Computed values

At the CCSD(T)//ωB97X-D3(BJ) level, the gas-phase dissociative ionization e⁻ + BH2(NiPr2) → BH2⁺ + NiPr2 + 2 e⁻ (remark: not checked against measurements) shows a 0 K thermochemical threshold energy of 13.80 eV. According to HSE06 on r²SCAN geometries, a Ga atom (bonded to 4 O at 1.81 to 1.88 Å) in amorphous InGaO_x (In/Ga = 1/5) (quenched, defect-free, sample ID 3) (remark: such values missed their lab check; a learned potential made the glass; the sign means little, as η is near 1) has a C_Q(⁷¹Ga) of -16.1 MHz. According to r²SCAN-D4//ωB97X-D3(BJ), the AlH(CH3)2···CH3CH(CH3)OH reactant complex on the gas-phase protonolysis pathway to Al(CH3CH(CH3)O)(CH3)2 + H2 (2S+1 = 1) (remark: not checked against measurements) has a ΔH_298 with respect to the isolated reactants of -91.5 kJ/mol. At the PBEsol ΔSCF on r²SCAN+rVV10 geometries level, a Si atom (bonded to 3 H and Cl, and to Ti of the surface) of intact adsorbed SiH3Cl on bare (001) surface of C54-TiSi2 (surface coverage 0.64 nm⁻²) (remark: its lab check passed, but had no case like this; the thin slab distorts; the surface is metastable, as it has a lower form; at best metastable, as a reacted form is lower) shows a BE(Si 2p3/2) relative to the Fermi edge with single-line experimental calibration of 100.45 eV and a Si 2p3/2 chemical shift referenced to the substrate's own Si 2p3/2 line of 1.29 eV. At the ωB97M-V/SMD//B3LYP-D4 level, the aqueous cleavage of the Si-As bond of SiH2(OH)-AsH2 (a cluster model of arsenic-doped silicon) by HF with H3O⁺ (associative mechanism, 3 additional explicit waters, preformed etchant complex at 1 mol/L) (remark: this method missed its lab check) shows a Gibbs free energy of association of the separated reactants into the reactant complex at 25 °C of 22.7 kJ/mol, a Gibbs energy change at 25 °C on going from the separated reactants to transition state 1 (Si-F formation accompanied by 3 H transfers) of 53.1 kJ/mol, a ΔG(INT1, adduct) at 25 °C relative to separated reactants of 11.9 kJ/mol, a Gibbs free energy change from the isolated reactants to the second transition state (hydrogen transfer) at 25 °C of 51.2 kJ/mol, a G_rel of intermediate 2 (adduct, 25 °C, reference: reactants at infinite separation) of 15.9 kJ/mol and a relative Gibbs energy of intermediate 3 (adduct, 25 °C, separated reactants = 0) of 26.8 kJ/mol. According to r²SCAN on HSE06 geometries, a defect pair of a fluorine substitutional on oxygen and a magnesium substitutional on hafnium in baddeleyite-type HfO2 (charge 0, spin 1/2, on the O site with 3 Hf at a mean 2.08 Å, about C1 symmetry, nucleus: O with 1 Mg at 2.17 Å and 2 Hf at 2.17 to 2.23 Å, with the most spin) (remark: this charge is never the stable one) has an eQV_zz/h at the ¹⁷O nucleus of -13.3 MHz and a Voronoi spin population of the atom of 0.770 electrons. According to rev-vdW-DF2, an ordered monolayer of the phosphonic acid C11H25O4P (R-PO(OH)2 → RPO3H* + ½ H2, R = 11-hydroxyundecyl) on unmodified silver (111) (molecules packed at 3.47 per nm², 1 to a cell) (remark: this kind of calculation missed its lab check) has a film thickness from the topmost atom of the uncoated substrate to the topmost atom of the monolayer, ignoring hydrogen of 12.1 Å. According to rev-vdW-DF2 on r²SCAN+rVV10 geometries, free-standing graphene with a trivacancy (in a periodic sheet of 69 atoms) has a net magnetic moment of 1 Bohr magnetons. According to LAK on r²SCAN geometries, a Ga atom (bonded to 4 O; 3.76 Å from the defect) at two interstitial H from a split H2 (charge 0; as one H on metal and a hydroxyl; the metals nearest to either H are Zn at 1.6 Å, Zn at 1.9 Å, Ga at 2.3 Å, Zn at 2.5 Å and In at 2.7 Å) in amorphous multicomponent oxide with In, Ga and Zn cations in a mole ratio of 3:1:2 (remark: such values missed their lab check; a learned potential made the glass; includes a lasting rearrangement of the glass) has a C_Q(⁷¹Ga) of -15.2 MHz. At the r²SCAN-D4/SMD//B3LYP-D4 level, the aqueous cleavage of the Al-O bond of AlF2(H2O)-OAl(OH)2(H2O) (a cluster model of Al2O3) by HF (3 further explicit waters, etchant at 1 mol/L, a path on which the metal first binds the new group) (remark: this method missed its lab check; the metal has fewer neighbors than in many solids, so may react far more easily than its film; the metal may hold too few waters; ωB97M-V's barriers on metals are below measured ones; forms with a further bridge, which can be much lower, were left out) shows a Gibbs free energy of activation ΔG‡ at 25 °C for the greatest climb from the reactants or any previously reached minimum of 39.6 kJ/mol and a lg(k/s⁻¹) per bond from Eyring theory at 25 °C and c(etchant) = 1 mol/L of 5.8. According to DFT-r2SCAN, a technetium substitutional on titanium in tetragonal SrTiO3 (spin magnetic moments of 0 and 1 μB in charge states +3 and +2, respectively) (remark: depends on the cell's size; may include a distortion of the host itself; such energies were too low in their lab check) has a vertical optical emission energy, conduction band to defect, charge +3 before capture of 0.70 eV, an E_abs for electron photoemission to the conduction band from q = +2 (vertical) of 2.17 eV, a classical (Franck-Condon) emission energy for radiative hole capture at charge +2 of 0.13 eV and a vertical optical transition energy for hole ionization at q = +3 of 1.61 eV. According to LAK + Landauer transport, substitutional Ru on the Cu sublattice at the (211) twin boundary of θ-CuAl2 (1.36 solute atoms/nm²) (remark: the same calculation in r2SCAN missed its lab check on pure metals' clean boundaries; may include another fault beside the boundary; may not be converged) has a ΔRA relative to the clean boundary of 0.091 fΩ m², a specific resistance of 1.04 fΩ m², a mean reflection coefficient for electrons of 49.2 % and a ballistic Landauer conductance per unit area of 0.4739 ×10¹⁵ S/m². According to r²SCAN + T-matrix and Boltzmann transport, B on O's site in bixbyite In2O3 [Ia-3] (charge +5, B relaxed off the site, like an interstitial beside a vacancy, no free-carrier scattering) (remark: this method missed its lab check on dopants that give free carriers; the defect's scattering is probably a little low) has a lattice thermal conductivity κ_L (300 K, 1e17 defects/cm³) of 13.4 W/m-K, a κ_ph (T = 300 K, n_def = 1 × 10¹⁸ cm⁻³) of 13.3 W/m-K, a phonon thermal conductivity at 300 K and a defect density of 1 × 10¹⁹ cm⁻³ of 12.4 W/m-K and a phonon thermal conductivity at 300 K and a defect density of 1 × 10²⁰ cm⁻³ of 8.61 W/m-K. At the B2GP-PLYP-D3(BJ)//ωB97X-D3(BJ) level, gas-phase electron-impact dissociative ionization of W(CO)5·py to neutral W(CO)5 + pyridine⁺, with 2 electrons outgoing (py: pyridine) (remark: not checked against measurements) shows a 0 K thermochemical threshold energy of 10.97 eV. At the HISS level, a Si dangling bond (backed by two Si and one Ge) with added OH near the interface of SiO2 on Si0.5Ge0.5(001) strained to Si (z = 0.8 Å into Si0.5Ge0.5, with z = 0 at interface 2) (remark: one site in one model; the site was built around H, so may be tight; a lower structure may be missing; its depth differs with its charge; not checked against measurements) shows a binding energy with respect to a gas-phase OH radical, positive when bound, with charge q = 0 before and after of 4.53 eV, a binding energy (positive if bound) relative to a free OH radical, Fermi level at the VBM of Si0.5Ge0.5 of 4.53 eV, a binding energy (positive if bound) relative to a free OH radical, Fermi level at mid-gap of Si0.5Ge0.5 of 4.53 eV and an OH removal energy to a free OH radical with E_F at the Si0.5Ge0.5 conduction-band minimum of 4.27 eV. At the r²SCAN+rVV10 level, a shorted capacitor of tetragonal (P4mm) PbTiO3 (001) on SrO-ended SrRuO3(001) and under Pd(001) (17 cation planes thick, ending in TiO2, cubic perovskite SrRuO3 and fcc Pd strained to fit the film, abrupt single-domain model, polarized away from the top interface, planes counted from the interface that the polarization points away from) (remark: not checked against measurements) shows an out-of-plane polar offset Δz(cation–anion) at cation plane 13 of 0.25 Å, an out-of-plane polar offset Δz(cation–anion) at cation plane 14 of 0.32 Å, an out-of-plane polar offset Δz(cation–anion) at cation plane 15 of 0.24 Å, an out-of-plane polar offset Δz(cation–anion) at cation plane 16 of 0.29 Å and an out-of-plane polar offset Δz(cation–anion) at cation plane 17 of 0.19 Å.